Simulation summary

CaBiCrO5 (Pbca) by r2SCAN+U => swelling on filling with Li 6.9 %, mean voltage on filling with Li 2.25 V, energy above rivals once filled with Li 89 meV per atom, Li atoms taken up per formula unit 1, mean binding energy of Li in the voids 2.25 eV
A15 Mo3Sn(210) by r2SCAN => surface energy 2.35 J/m²
AgRhO2 (P63/mmc) by r2SCAN+U+rVV10 => shear modulus 37 GPa, Young's modulus 105 GPa
Ga2MoO6 (P42/mnm) by r2SCAN => density 5.93 g/cm³, energy above competing phases 72 meV/atom, cohesive energy 5.16 eV/atom
TiCu3(111) (Pm-3m) by r2SCAN+rVV10 => work function 4.40 eV
dysprosium(III) selenide (Dy2Se3) (Pnma) by HSE06+D3 => volume 23.1 Å³ per atom
CdMnI4 (C2/m), (100) surface by the study of adsorption in HSE06 (starting from r2SCAN's structures) => adsorption energy of CO by HSE06 0.00 eV
BaCu4As2(10-11) (R-3m) by PBEsol => work function 3.73 eV
In5Si(100) (Cmmm) by r2SCAN => work function 4.03 eV
pre-perovskite lead titanate(110) (I4/m) by r2SCAN => surface energy 0.40 J/m²
Ti4ZnAl11(113) (P4mm) by r2SCAN => surface energy 1.61 J/m²
Bi2GeSe4 (R3m) by HSE06 => computed least direct gap 0.43 eV, computed band gap with spin-orbit coupling 0.00 eV